{"compound": "RuOs2GaAlSi3", "space_group": "P-1", "method": "r²SCAN", "bulk modulus [GPa]": 212}